Calculated properties

## the gas-phase dissociative ionization e⁻ + MoO2(NEtMe) → MoO2 + NEtMe⁺ (rearranged) + 2 e⁻
CCSD(T)//ωB97X-D3(BJ) results
remark: not checked against measurements; some of this molecule's thresholds have a large triples correction
thermochemical threshold energy at 0 K: 9.28 eV

## gas-phase ion-pair formation e⁻ + TiPh(OMe)3 → Ti(OMe)3⁺ + Ph⁻ + e⁻
PBE0-D3(BJ)//ωB97X-D3(BJ) results
remark: not checked against measurements
thermochemical threshold energy at 0 K: 8.49 eV